Simulation summary

At the DFT (r2SCAN) level, huntite-type TmAl3(BO3)4 shows an average on-site harmonic force constant for thulium of 208 N/m, an average on-site harmonic force constant for aluminum of 324 N/m, an average on-site harmonic force constant for boron of 648 N/m and an average on-site harmonic force constant for oxygen of 384 N/m.

According to DFT (r2SCAN), CaYCuTeS2 (Cmcm) has an average on-site harmonic force constant for calcium of 60 N/m, an average on-site harmonic force constant for yttrium of 119 N/m, an average on-site harmonic force constant for copper of 72 N/m, an average on-site harmonic force constant for tellurium of 103 N/m and an average on-site harmonic force constant for sulfur of 104 N/m.

According to DFT (r2SCAN), Cs2Th(NO3)6 (P21/c, #14) has an average on-site harmonic force constant for cesium of 26 N/m, an average on-site harmonic force constant for thorium of 323 N/m, an average on-site harmonic force constant for nitrogen of 948 N/m and an average on-site harmonic force constant for oxygen of 385 N/m.

According to r2SCAN+U, BaFeRhO6 (P312) has an average on-site harmonic force constant for barium of 76 N/m, an average on-site harmonic force constant for iron of 420 N/m, an average on-site harmonic force constant for rhodium of 582 N/m and an average on-site harmonic force constant for oxygen of 193 N/m.

At the DFT (r2SCAN) level, Ti2Nb2C3 (C2/m) shows an average on-site harmonic force constant for titanium of 260 N/m, an average on-site harmonic force constant for niobium of 288 N/m and an average on-site harmonic force constant for carbon of 253 N/m.

At the r2SCAN+rVV10 level, MgHgCd2S4 (I-42m) shows an average on-site harmonic force constant for magnesium of 113 N/m, an average on-site harmonic force constant for mercury of 70 N/m, an average on-site harmonic force constant for cadmium of 99 N/m and an average on-site harmonic force constant for sulfur of 126 N/m.

At the DFT (r2SCAN) level, SrTc2O8 (R-3) shows an average on-site harmonic force constant for strontium of 86 N/m, an average on-site harmonic force constant for technetium of 1136 N/m and an average on-site harmonic force constant for oxygen of 281 N/m.

At the DFT (r2SCAN) level, Li2C2O4 (P21/c, #14) shows an average on-site harmonic force constant for lithium of 59 N/m, an average on-site harmonic force constant for carbon of 893 N/m and an average on-site harmonic force constant for oxygen of 430 N/m.

According to r2SCAN+rVV10, GeSiAsP (P3m1, #156) has an average on-site harmonic force constant for germanium of 221 N/m, an average on-site harmonic force constant for silicon of 213 N/m, an average on-site harmonic force constant for arsenic of 176 N/m and an average on-site harmonic force constant for phosphorus of 168 N/m.

At the r2SCAN+rVV10 level, Mg2Ga2Se3S2 (P-3m1) shows an average on-site harmonic force constant for magnesium of 82 N/m, an average on-site harmonic force constant for gallium of 171 N/m, an average on-site harmonic force constant for selenium of 117 N/m and an average on-site harmonic force constant for sulfur of 142 N/m.

At the DFT (r2SCAN) level, Hf3Ni4Sb2As2 (I-42m, #121) shows an average on-site harmonic force constant for hafnium of 212 N/m, an average on-site harmonic force constant for nickel of 149 N/m, an average on-site harmonic force constant for antimony of 202 N/m and an average on-site harmonic force constant for arsenic of 132 N/m.

At the DFT (r2SCAN) level, pyrochlore Gd2Ti2O7 shows an average on-site harmonic force constant for gadolinium of 198 N/m, an average on-site harmonic force constant for titanium of 274 N/m and an average on-site harmonic force constant for oxygen of 187 N/m.

At the DFT (r2SCAN) level, Sr4Mg6F19 (I23, #197) shows an average on-site harmonic force constant for strontium of 66 N/m, an average on-site harmonic force constant for magnesium of 206 N/m and an average on-site harmonic force constant for fluorine of 95 N/m.

At the DFT (r2SCAN) level, Zr2S (Pnnm, #58) shows an average on-site harmonic force constant for zirconium of 163 N/m and an average on-site harmonic force constant for sulfur of 148 N/m.

According to DFT (r2SCAN), LaRuGe (P4/nmm, #129) has an average on-site harmonic force constant for lanthanum of 84 N/m, an average on-site harmonic force constant for ruthenium of 173 N/m and an average on-site harmonic force constant for germanium of 149 N/m.

According to DFT (r2SCAN), Cu2ZnO3 (Pmmn, #59) has an average on-site harmonic force constant for copper of 225 N/m, an average on-site harmonic force constant for zinc of 128 N/m and an average on-site harmonic force constant for oxygen of 172 N/m.